compound; space group; theory; result
rhombohedral Te2V; R-3m; r2SCAN+rVV10; resistivity times mean free path along worst axis 252 ×10⁻¹⁶ Ω m²
hexagonal FeGe2In3Y3; P-62m; r2SCAN; resistivity times mean free path along worst axis 109 ×10⁻¹⁶ Ω m²
monoclinic Au2Ca6N; P21/c; r2SCAN; resistivity times mean free path along worst axis 38.8 ×10⁻¹⁶ Ω m²
orthorhombic BiNSnY4; Cmcm; r2SCAN+rVV10; "resistivity times mean free path along worst axis 37.9 ×10⁻¹⁶ Ω m²; spin polarisation of current 36 %"
hexagonal Al5V; P6322; r2SCAN; resistivity times mean free path along worst axis 28.4 ×10⁻¹⁶ Ω m²
orthorhombic AgAl4Au5; Immm; r2SCAN; resistivity times mean free path along worst axis 15.3 ×10⁻¹⁶ Ω m²
tetragonal Pt6VY; P4/mmm; r2SCAN; resistivity times mean free path along worst axis 36.6 ×10⁻¹⁶ Ω m²
tetragonal ordered Zr0.25Ti0.75Fe; P4/mmm; r2SCAN; "resistivity times mean free path along worst axis 9.57 ×10⁻¹⁶ Ω m²; spin polarisation of current 27 %"
Y3PtAu2; P4/mmm; r2SCAN; resistivity times mean free path along worst axis 13.8 ×10⁻¹⁶ Ω m²
tetragonal CaEuPb2; P4/mmm; r2SCAN; resistivity times mean free path along worst axis 65.2 ×10⁻¹⁶ Ω m²
tetragonal AuSn2Zr; P4/nmm; r2SCAN; resistivity times mean free path along worst axis 21.4 ×10⁻¹⁶ Ω m²
orthorhombic CrW2; Cmcm; r2SCAN; resistivity times mean free path along worst axis 10.5 ×10⁻¹⁶ Ω m²
orthorhombic IrNi2W; Pmmn; r2SCAN; resistivity times mean free path along worst axis 19.9 ×10⁻¹⁶ Ω m²
tetragonal LaMg6Sn2; P4/mmm; r2SCAN; resistivity times mean free path along worst axis 23.1 ×10⁻¹⁶ Ω m²
monoclinic PtSr3Zn; P21/m; r2SCAN; resistivity times mean free path along worst axis 25.7 ×10⁻¹⁶ Ω m²
tetragonal AuInMgRh; P4mm; r2SCAN; resistivity times mean free path along worst axis 14.6 ×10⁻¹⁶ Ω m²